Computed values

γ-TiCu, -3% [001] uniaxial strain by SCAN → calculated bandgap energy 0.00 eV